Q: What does PBE give for Ge₃C (Pmn2₁, no. 31)?
A: The mean atomic volume is 18 Å^3/atom.

Q: What does WC give for Nb₃WO₈ (C2/m, no. 12) (remark: doubtful: it includes the strain energy of another functional's geometry)?
A: The E_form is -2.6 eV/atom.

Q: What does PBE give for LaBiAl₂O₆ (R32, no. 155)?
A: The mean atomic volume is 11 Å^3/atom.

Task: estimate the PET-MAD-S 1.6 (machine-learned potential) result for TaNbC₂ (P6̄, no. 174).
Answer: bulk modulus B 264 GPa

Task: estimate the PBEsol result for W₂TiGeSi₅ (I4mm, no. 107) (+2% biaxial strain parallel to (001)).
Answer: mean atomic volume 14 Å^3/atom

Task: estimate the Stillinger-Weber (force field) result for Hg2SSe (R3m).
Answer: mean atomic volume 27 Å^3/atom

Task: estimate the PBE result for VMn₁₂Fe₁₀B₆ (F4̄3m, no. 216).
Answer: largest local spin magnetic moment μ_spin 2.240 μB

Q: What does AM05 give for ScY₂AlO₆ (R3, no. 146)?
A: The theoretical smallest valence-to-conduction band gap at the same k-point is 4.629 eV.